Computed values

gallium zinc oxide (amorphous, 1 Ga per 2 Zn), Zn atom (bonded to 5 O; 3.92 Å from the defect) at an O vacancy holding one H (charge +1; as H on metal; the missing O was bonded to 1 Ga and 2 Zn; nearest metals Ga at 1.7 Å, Zn at 2.0 Å, Zn at 2.1 Å, Ga at 3.0 Å and Zn at 3.4 Å) / HSE06 on r2SCAN geometries (remark: such values missed their lab check; a learned potential made the glass) / ⁶⁷Zn quadrupole coupling constant (C_Q) 26.5 MHz
indium zinc oxide (amorphous, 1 In per 3 Zn), Zn atom (bonded to 4 O; 2.78 Å from the defect) at an O vacancy (charge +2; the missing O was bonded to 1 In and 3 Zn; nearest metals Zn at 2.1 Å, Zn at 2.1 Å, In at 2.5 Å, Zn at 2.8 Å and In at 3.3 Å) / DFT (r2SCAN) (remark: such values missed their lab check; a learned potential made the glass) / ⁶⁷Zn quadrupole coupling constant (C_Q) 33.3 MHz / electric field gradient asymmetry parameter 0.73
Mn diffusion along the Σ9 (111)/(-1-15)[1-10] asymmetric tilt grain boundary in fcc Cu / DFT (r2SCAN) (remark: this method missed its lab check; metastable, as the host can rebuild around the defect) / energy of the Mn_Cu–v_Cu pair above the most favourable Mn configuration there 0.73 eV / relative energy of the Mn interstitial or interstitialcy, referenced to the most stable Mn state there 1.06 eV
gas-phase formation of IrH2F4 and HF from IrHF5 and H2 by protonolysis / PBE0-D3(BJ)//ωB97X-D3(BJ) (remark: the same calculation in ωB97M-V missed its lab check on activation energies; one step's saddle wasn't found in DFT; a far lower saddle may exist; strong spin-orbit coupling is left out) / relative enthalpy of the transition state at 298 K, doublet path, step 1/2, versus separated reactants 156.7 kJ mol⁻¹
hydroxyl-covered monoclinic ZrO2(-111) with a bridging OH density of 4.5 × 10¹⁴ cm⁻², surface O atom (bonded to 3 Zr, and to Si of the adsorbate; 1.0 Å below the adsorbate-free surface's top heavy atom) beside intact adsorbed trisilylamine, adsorbate coverage of 0.75 per nm² / HSE06 ΔSCF on r2SCAN+rVV10 geometries (remark: its lab check passed, but had no case like this) / BE(O 1s) relative to E_vac of the surface prior to adsorption (single-line experimental calibration) 534.97 eV / O 1s BE shift from the substrate signal 0.33 eV
Ru(CH2CHCH2)2(cod) adsorbed on Ru(0001) precovered with 1.9 CH2CHCH2 per nm², 1.59 nm² cell, cod: 1,5-cyclooctadiene / rev-vdW-DF2 / minimum bond length from adsorbed-species carbon to surface ruthenium 2.27 Å / minimum bond length from adsorbed-species hydrogen to surface ruthenium 1.99 Å / longest intra-adsorbate Ru-C bond length 2.32 Å / longest C-C bond length in the adsorbate 1.54 Å / longest intra-adsorbate C-H bond length 1.15 Å
hydroxylated α-Al2O3(0001), with 15.3 bridging OH per nm², C atom (in C10H24N3W; bonded to N and 3 C; one of 2 alike) of the adsorbed product of the step O-H* + W(NtBu)2(NMe2)2 → O-W(NtBu)2(NMe2)* + HNMe2, coverage 0.73 per nm² / r2SCAN ΔSCF on r2SCAN+rVV10 geometries (remark: not checked against measurements; the product may have lower forms) / core-level C 1s binding-energy shift (relative to C bonded to N and 3 C in gaseous W(NtBu)2(NMe2)2) -1.30 eV / initial-state part of the C 1s shift (relative to C bonded to N and 3 C in gaseous W(NtBu)2(NMe2)2) -0.63 eV / final-state (screening) part of the C 1s shift (relative to C bonded to N and 3 C in gaseous W(NtBu)2(NMe2)2) -0.67 eV
indium zinc oxide (amorphous, 1 In per 1 Zn), nearest metal to an H on metal at an O vacancy holding one H (charge -1; with two electrons trapped on metals) / LAK on r2SCAN geometries (remark: such values missed their lab check; a learned potential made the glass; most sites may ionize in a larger cell; some sites aren't minima in HSE06; most sites are probably less stable than at charge +1) / mean absolute ⁶⁷Zn quadrupolar coupling constant C_Q over 12 sites where that atom is Zn 22.9 MHz / minimum absolute nuclear quadrupole coupling constant C_Q of zinc-67 among 12 sites where that atom is zinc 8.4 MHz / maximum magnitude of the ⁶⁷Zn quadrupolar coupling constant C_Q over 12 sites where that atom is Zn 55.6 MHz / site-to-site variation in the absolute ⁶⁷Zn quadrupole coupling constant C_Q (1σ, 12 zinc sites) 13.5 MHz